compound, symmetry, system, functional, remark, result
Pt3Te2, R32, +0.75% biaxial strain in the (11-20) plane, PET-OMat-S (machine-learned potential), -, total energy per atom referenced to zero strain 1.129 meV per atom; average in-plane stress (tensile positive) 1.082 GPa
FePt3Ni8, P2/m, "+3% biaxial strain in the (100) plane, other dimensions held", DFT (PBEsol), doubtful, total energy per atom referenced to zero strain 31.65 meV per atom
Sc6WO12, R-3, -2% uniaxial strain along [1-100], MACE-MPA-0 (machine-learned potential), -, total energy per atom referenced to zero strain 2.622 meV per atom; longitudinal stress in uniaxial tension (+) or compression (−) -3.532 GPa
Hf2Ti2In, Pmmm, (001)-plane biaxial strain: +1%, PET-OMAD-S (machine-learned potential), -, total energy per atom referenced to zero strain 1.758 meV per atom; average in-plane stress (tensile positive) 1.450 GPa
ordered Hf0.5Ti0.5VN2, Pmm2, -1.6% [001] uniaxial strain, GFN1-xTB (tight binding), -, total energy per atom referenced to zero strain 1.133 meV per atom; longitudinal stress in uniaxial tension (+) or compression (−) -4.084 GPa
NbAs2, C2/m, "-3% (100) biaxial strain, out-of-plane dimension fixed", SOGGA, -, total energy per atom referenced to zero strain 35.01 meV per atom; average in-plane stress (tensile positive) -11.08 GPa
ordered HgS0.4Te0.6, I-4m2, +2.25% [001]/[110] shear strain, DFT (r2SCAN), -, total energy per atom referenced to zero strain 0.582 meV per atom; shear stress component 0.279 GPa
NaCuMnSe2, Cm, (001)-plane biaxial strain: -0.8%, MACE-MPA-0 (machine-learned potential), -, total energy per atom referenced to zero strain 0.677 meV per atom; average in-plane stress (tensile positive) -0.639 GPa
TiNi5Cu2, I4/mmm, "+1.6% biaxial strain in the (001) plane, other dimensions held", MACE-MPA-0 (machine-learned potential), -, total energy per atom referenced to zero strain 6.441 meV per atom; average in-plane stress (tensile positive) 5.448 GPa
Y2FeC2, C2/m, "+3% biaxial strain in the (001) plane, other dimensions held", PET-OMat-S (machine-learned potential), -, total energy per atom referenced to zero strain 22.73 meV per atom; average in-plane stress (tensile positive) 7.262 GPa
SmCo3B2, P6/mmm, -1.2% [0001] uniaxial strain, PET-OMat-S (machine-learned potential), -, total energy per atom referenced to zero strain 0.625 meV per atom; longitudinal stress in uniaxial tension (+) or compression (−) -1.549 GPa
CoPdAu2Sn4, C2/m, -1.6% biaxial strain in the (100) plane, SevenNet-l3i5 (machine-learned potential), -, total energy per atom referenced to zero strain 4.336 meV per atom; average in-plane stress (tensile positive) -2.018 GPa